Computed values

Formula  Symmetry  System  Method  Remark  Result
CdO6Sn5  Pmm2  N_O (site 2 of 4), 16.7% N doping  DFT (LDA)  doubtful: the average over energy may be far from the value at the Fermi level itself, and can even change the other way  density of states N(E) averaged over approximately EF ± 0.4 eV 0.163 states/eV per atom
YB4  P4/mbm  -  PBE+D2  -  density of states N(E) averaged over approximately EF ± 0.4 eV 0.108 states/eV per atom
CsCl-type RuSi  Pm-3m  -  rSCAN  doubtful  density of states N(E) averaged over approximately EF ± 0.4 eV 0.141 states/eV per atom
W4Ge3Si5  Cm  -  r²SCAN+SOC  -  density of states N(E) averaged over approximately EF ± 0.4 eV 0.141 states/eV per atom
Hf2Se6Ti  C2/m  In_Hf, 16.7% In doping  DFT (LDA)  -  density of states N(E) averaged over approximately EF ± 0.4 eV 0.256 states/eV per atom
CHf3N2  P-3m1  -  DFT-r2SCAN  -  density of states N(E) averaged over approximately EF ± 0.4 eV 0.240 states/eV per atom
InVO3  R32  F substituting for O (2-fold site), 16.7% F  PW91  -  density of states N(E) averaged over approximately EF ± 0.4 eV 0.338 states/eV per atom; spin polarization ratio near the Fermi energy 85.09 %; total spin moment per cell 4.858 μ_B; largest local spin magnetic moment μ_spin 2.203 μ_B
ordered MoS0.25Se0.25Te1.5  -  V_Mo^{×} (next to 2 Mo, 1 S and 5 Te) in a sheet, 24-site supercell  DFT-PBE  -  density of states N(E) averaged over approximately EF ± 0.4 eV 0.410 states/eV per atom
TaW3Se8  Pmm2  neutral Se vacancy (site 3 of 4), 24-atom cell  PBE+D3(BJ)  doubtful  density of states N(E) averaged over approximately EF ± 0.4 eV 0.184 states/eV per atom
NTiW  P3m1  -  DFT-PBE  -  density of states N(E) averaged over approximately EF ± 0.4 eV 0.459 states/eV per atom
Pd5PtSi3  Amm2  Si_Pt^{×}, 36-site supercell  WC  -  density of states N(E) averaged over approximately EF ± 0.4 eV 0.231 states/eV per atom
NbWCN  P3m1  Mo substituting for W, 1 in 9  DFT-PBE  -  density of states N(E) averaged over approximately EF ± 0.4 eV 0.275 states/eV per atom
hexagonal B2Ti  -  -  DFT-PBEsol  -  density of states N(E) averaged over approximately EF ± 0.4 eV 0.129 states/eV per atom; Drude plasma energy ħω_p averaged over directions 3.645 eV; free-carrier plasma energy in the ab plane 3.752 eV; intraband plasma frequency ωp (E ∥ c) 3.421 eV; ⟨ρλ⟩ (orientational average) 22.45 10⁻¹⁶ Ω m²; ρ0λ within the basal plane 20.55 10⁻¹⁶ Ω m²
MoSe4Ta  P-6m2  -  r²SCAN+rVV10  -  density of states N(E) averaged over approximately EF ± 0.4 eV 0.346 states/eV per atom
C2MoSi  P63mc  Sb_Si, 1 of 8 replaced  DFT-PBE  -  density of states N(E) averaged over approximately EF ± 0.4 eV 0.475 states/eV per atom
NbTi3O8  Pmm2  -  DFT-PBE  -  density of states N(E) averaged over approximately EF ± 0.4 eV 0.334 states/eV per atom
Al3Rh  Pm-3m  -  revPBE  -  density of states N(E) averaged over approximately EF ± 0.4 eV 0.304 states/eV per atom
LaZn2  Fd-3m  V_Zn^{×}, 24-site supercell  DFT-PBEsol  -  density of states N(E) averaged over approximately EF ± 0.4 eV 0.690 states/eV per atom
Al9BaFe2  P6/mmm  -  DFT (LDA)  -  density of states N(E) averaged over approximately EF ± 0.4 eV 0.588 states/eV per atom
ordered HfS0.5SeTe0.5  -  isolated sheet  DFT-r2SCAN  -  density of states N(E) averaged over approximately EF ± 0.4 eV 0.076 states/eV per atom
S4VW  P-6m2  Ga_V, 1 of 4 replaced  vdW-DF-C09  -  density of states N(E) averaged over approximately EF ± 0.4 eV 0.386 states/eV per atom; spin polarization ratio near the Fermi energy 8.91 %; total spin moment per cell 1.856 μ_B; largest local spin magnetic moment μ_spin 0.570 μ_B
Mo3NbS8  Pmm2  Al_Mo (site 1 of 3), 1 of 6 replaced  GFN1-xTB (tight binding)  doubtful: it relaxed to a cell whose proportions differ from the given one's by over 8%  density of states N(E) averaged over approximately EF ± 0.4 eV 0.584 states/eV per atom
Mo2NbS8Ti  P3m1  -  GFN1-xTB (tight binding)  -  density of states N(E) averaged over approximately EF ± 0.4 eV 0.440 states/eV per atom
CHf2N3Zr2  I4/mmm  -  DFT-PBEsol  -  density of states N(E) averaged over approximately EF ± 0.4 eV 0.270 states/eV per atom; mixing energy relative to ZrHfN2 and ZrHfC2 in the P4/mmm structure -31.72 meV atom⁻¹
CNb2Sn MAX phase  -  Sb_Sn, 12.5% Sb doping  DFT-r2SCAN  -  density of states N(E) averaged over approximately EF ± 0.4 eV 0.463 states/eV per atom
anti-CdI2-type Ag2O  -  -  SCAN  -  density of states N(E) averaged over approximately EF ± 0.4 eV 0.542 states/eV per atom
BTa  Fm-3m  -  DFT-PBEsol  -  density of states N(E) averaged over approximately EF ± 0.4 eV 0.193 states/eV per atom
NbS2Se2Sn  Pmm2  -  DFT-r2SCAN  -  density of states N(E) averaged over approximately EF ± 0.4 eV 0.299 states/eV per atom
rock-salt SnP  Fm-3m  -  DFT-r2SCAN  doubtful  density of states N(E) averaged over approximately EF ± 0.4 eV 0.291 states/eV per atom
face-centered cubic Ag  -  Au_Ag, 1 of 27 replaced  DFT-PBE  doubtful  density of states N(E) averaged over approximately EF ± 0.4 eV 0.287 states/eV per atom
CuAl2-type AgIn2  -  Cd_In, 25% Cd doping  WC  -  density of states N(E) averaged over approximately EF ± 0.4 eV 0.384 states/eV per atom
C14 Mn2Zr  P63/mmc  -  DFT-r2SCAN  -  density of states N(E) averaged over approximately EF ± 0.4 eV 0.867 states/eV per atom; spin polarization ratio near the Fermi energy 16.37 %; largest local spin magnetic moment μ_spin 2.212 μ_B